We ran DD-r2SCAN on C on Si's site next to interstitial H in 4H-SiC [P63mc] (in its lowest form at each charge) (remark: not checked against measurements) and found that its P_min (q = 0), lowest principal value of the elastic dipole tensor Pij (P > 0 for expansion) is -13.0 eV, its P2 (q = 0), elastic dipole tensor eigenvalue with P1 ≤ P2 ≤ P3 (positive for expansion) is -10.8 eV and its P1 in the 0 charge state (elastic dipole principal values ordered P1 ≥ P2 ≥ P3, positive for dilatation of the crystal) is 12.1 eV.
We ran HSEsol on a complex of F on the O site and Mg on the Al site (F_O–Mg_Al) in sapphire (Al2O3) (lowest-energy configuration for each charge state) (remark: not checked against measurements) and found that its P_min (q = 0), lowest principal value of the elastic dipole tensor Pij (P > 0 for expansion) is 5.7 eV, its P2 (q = 0), elastic dipole tensor eigenvalue with P1 ≤ P2 ≤ P3 (positive for expansion) is 7.1 eV and its P1 in the 0 charge state (elastic dipole principal values ordered P1 ≥ P2 ≥ P3, positive for dilatation of the crystal) is 10.1 eV.
When Zr on the Hf site (Zr_Hf) in m-HfO2 (lowest-energy configuration for each charge state) is calculated with DFT (r2SCAN) (remark: not checked against measurements), the P_min (q = 0), lowest principal value of the elastic dipole tensor Pij (P > 0 for expansion) is 0.8 eV, the P2 (q = 0), elastic dipole tensor eigenvalue with P1 ≤ P2 ≤ P3 (positive for expansion) is 1.1 eV and the P1 in the 0 charge state (elastic dipole principal values ordered P1 ≥ P2 ≥ P3, positive for dilatation of the crystal) is 1.4 eV.
We ran DD-r2SCAN on a complex of a vacancy on the Al sublattice and an interstitial H atom (V_Al–H_i) in wurtzite AlN [P63mc] (lowest-energy configuration for each charge state) (remark: not checked against measurements) and found that its P_min (q = -2, EF at VBM), lowest principal value of the elastic dipole tensor Pij (P > 0 for expansion) is -7.3 eV, its median eigenvalue of Pij for q = -2 and EF = Ev (positive = lattice expansion) is 13.6 eV and its maximum eigenvalue of the elastic dipole tensor Pij for q = -2 and EF = E_VBM (positive = expansive) is 15.0 eV.
When a B-vacancy complex (B_Si–V_Si) in Si-I (lowest-energy configuration for each charge state) is calculated with hybrid DFT (HSE06), the P_min (q = +1, EF at VBM), lowest principal value of the elastic dipole tensor Pij (P > 0 for expansion) is -14.9 eV, the median eigenvalue of Pij for q = +1 and EF = Ev (positive = lattice expansion) is -14.9 eV and the maximum eigenvalue of the elastic dipole tensor Pij for q = +1 and EF = E_VBM (positive = expansive) is -0.8 eV.